Calculated properties

According to r2SCAN+rVV10, Ag3BrI2 (P-3m1) has a calculated density of 6.88 g/cm^3, a ΔE vs. competing phases of 13 meV atom⁻¹ and a cohesive energy per atom of 2.63 eV/atom.

According to rev-vdW-DF2, ClF2RbSn (Cm) has a calculated density of 3.67 g/cm^3 and a ΔE vs. competing phases of 39 meV atom⁻¹.